LuFe4Ge2, (100) thin film, ca. 10 Å thick, outermost germanium exchanged for lead by HSE06 (remark: doubtful) → work function 4.54 eV
ZrMo4 (space group I4/m), (100) surface, 7.2 Å film by SG4 (remark: doubtful: it includes the strain energy of another functional's geometry) → surface energy per unit area 2.83 J/m2
orthorhombic Hf5ZrAlAs2 (space group #38) by LAK → density of states within about 0.4 eV of the Fermi energy 0.317 states/eV per atom
tetragonal Ba2TiRuO6 (space group #123) by r2SCAN → density of states within about 0.4 eV of the Fermi energy 0.357 states/eV per atom
(0 1 0) orthorhombic TiIr5 surface (space group #65), 11.6 Å thick by optPBE-vdW (remark: doubtful: it includes the strain energy of another functional's geometry) → surface energy per unit area 2.64 J/m2
monoclinic ZnCd5Se3Te2S (space group #6) by M06-SX (remark: doubtful: it includes the strain energy of another functional's geometry) → ΔH_mix relative to ZnCd5Se3Te3 (Pm) and ZnCd5Se3S3 (Pm) 4.591 meV/atom
orthorhombic BaCa2Au2 (space group #36), La_Ba defect, substituted fraction x = 1/6 by HSE06 (remark: doubtful: this method may have relaxed the cell to another structure than the given one) → substitution energy E_sub 0.04 eV
tetragonal InAl3As4 (space group #115), Ge_As defect (site 1 of 5), Ge doping level: 12.5% by r²SCAN+D3(BJ) → calculated E_gap (HOMO-LUMO) 0.000 eV
B20 PtAl (space group P213) by BEEF-vdW → density of states within about 0.4 eV of the Fermi energy 0.242 states/eV per atom
PbS2, (010) thin film, ca. 10 Å thick, outermost lead exchanged for manganese by PBEsol (remark: doubtful) → spin polarisation in the vicinity of the Fermi level -8.94 %
(1 0 0) tetragonal ZrNiGe surface (space group #129), 13.3 Å thick by HSE06 (remark: doubtful: it includes the strain energy of another functional's geometry) → surface energy per unit area 2.28 J/m2
(0 0 1) monoclinic Pb7Se6Te surface (space group #12), 9.6 Å thick by PBEsol → electron affinity χ 3.65 eV